First-principles data

HfF₃(ads) on HfSi(210) (Si-term., b < c < a)
functional: optB88-vdW//rev-vdW-DF2
remark: the same calculation in rev-vdW-DF2 missed its lab check on binding energies
Gibbs free energy change on adsorption (harmonic) at 200 °C and 10 Pa: -1.88 eV
Gibbs free energy change on adsorption (harmonic) at 300 °C and 10 Pa: -1.61 eV
Gibbs free energy change on adsorption (harmonic) at 400 °C and 10 Pa: -1.33 eV

ZrCl₄* on Al-terminated D0₂₃ (tI16) ZrAl₃(110)
functional: optB88-vdW//rev-vdW-DF2
remark: the same calculation in rev-vdW-DF2 missed its lab check on binding energies
Gibbs free energy change on adsorption (harmonic) at 200 °C and 10 Pa: -1.07 eV
Gibbs free energy change on adsorption (harmonic) at 300 °C and 10 Pa: -0.80 eV
Gibbs free energy change on adsorption (harmonic) at 400 °C and 10 Pa: -0.53 eV